transition-state theory on optB88-vdW//r²SCAN+rVV10 run on methylated amorphous SiO2 as a model for SiOCH, with 2.8 Si–CH3 nm⁻² and 1.4 OH nm⁻², reaction [C2H3O2]* + RuCpEt(CO)2 → [C2H3O2]Ru(C5H5)Et(CO)* + CO (RuCpEt(CO)2 = dicarbonyl(cyclopentadienyl)(ethyl)ruthenium) at a full inhibitor layer of acetic acid (bound by AcOH + OH* → C2H3O2* + H2O; 0.7 per nm²), 1.45 nm² cell, gas at 10 Pa (remark: not checked against measurements; an unconfirmed saddle; one patch of a glass that a learned potential made; the slab may have a lower form; with estimated vibrations) finished: log10 of the rate constant of the reaction from the adsorbed state in s⁻¹ (250 °C) = -10.2